Simulation summary

Q: What does PET-OMat-S+D3(BJ) (machine-learned potential) give for indium monotelluride [R3m, rhombohedral] (on the lattice of InSe)?
A: The stiffness matrix element C11 is 69.41 GPa, the stiffness matrix element C12 is 51.83 GPa, the stiffness matrix element C13 is 45.12 GPa, the stiffness matrix element C33 is 118.8 GPa and the stiffness matrix element C44 is -44.51 GPa.

Task: estimate the MACE-MPA-0 (machine-learned potential) result for Ti₂PdZn [P4/mmm, tetragonal].
Answer: stiffness matrix element C11 123.4 GPa, stiffness matrix element C12 132.6 GPa, stiffness matrix element C13 109.3 GPa, stiffness matrix element C33 159.2 GPa and stiffness matrix element C44 60.11 GPa

Task: estimate the PBE+D3(BJ) result for Cd₂AsCl [R3m, rhombohedral] (remark: doubtful: the cell is unstable against strain in DFT).
Answer: stiffness matrix element C11 40.28 GPa, stiffness matrix element C12 58.46 GPa, stiffness matrix element C13 15.63 GPa, stiffness matrix element C33 33.05 GPa and stiffness matrix element C44 4.78 GPa

Q: What does PBE+D3(BJ) give for GeSSe [P3m1, trigonal] (remark: doubtful)?
A: The stiffness matrix element C11 is 129.8 GPa and the Voigt-Reuss-Hill Poisson ratio ν_VRH is 0.258.

Q: What does SevenNet-l3i5 (machine-learned potential) give for Pb₂HfTiO₆ [R3m, rhombohedral]?
A: The stiffness matrix element C11 is 207.9 GPa, the stiffness matrix element C12 is 105.7 GPa, the stiffness matrix element C13 is 66.47 GPa, the stiffness matrix element C33 is 183.8 GPa and the stiffness matrix element C44 is -36.26 GPa.

Task: estimate the PET-OMat-S (machine-learned potential) result for AgCuN [P6₃/mmc, hexagonal].
Answer: stiffness matrix element C11 120.9 GPa, stiffness matrix element C12 272.2 GPa, stiffness matrix element C13 69.32 GPa, stiffness matrix element C33 106.4 GPa and stiffness matrix element C44 7.10 GPa

Task: estimate the DFT-LDA result for AlSi2TaO8 [I-4m2] (remark: doubtful: the cell is unstable against strain in DFT).
Answer: stiffness matrix element C11 232.9 GPa, stiffness matrix element C12 350.9 GPa, stiffness matrix element C13 174.2 GPa, stiffness matrix element C33 486.3 GPa and stiffness matrix element C44 83.55 GPa

Q: What does RPBE give for lead selenide [F-43m, cubic] (remark: doubtful: the cell is unstable against strain in DFT)?
A: The stiffness matrix element C11 is 31.50 GPa, the stiffness matrix element C12 is 25.93 GPa and the stiffness matrix element C44 is -2.95 GPa.

Task: estimate the PET-OMAD-S (machine-learned potential) result for VWCO [P3m1, trigonal].
Answer: stiffness matrix element C11 226.7 GPa, stiffness matrix element C12 205.2 GPa, stiffness matrix element C13 246.7 GPa, stiffness matrix element C33 402.3 GPa and stiffness matrix element C44 -59.22 GPa

Task: estimate the PET-MAD-S 1.6 (machine-learned potential) result for PbMgSSe [P3m1].
Answer: stiffness matrix element C11 45.22 GPa, stiffness matrix element C12 29.92 GPa, stiffness matrix element C13 30.55 GPa, stiffness matrix element C33 61.00 GPa and stiffness matrix element C44 -118.8 GPa

Task: estimate the PET-OMAD-S (machine-learned potential) result for Li₂AgBi [Fm-3m, cubic].
Answer: stiffness matrix element C11 40.02 GPa, stiffness matrix element C12 43.49 GPa and stiffness matrix element C44 34.59 GPa

Task: estimate the MACE-MPA-0 (machine-learned potential) result for Au₂CoSn [Fm-3m, cubic].
Answer: stiffness matrix element C11 96.59 GPa, stiffness matrix element C12 113.4 GPa and stiffness matrix element C44 17.28 GPa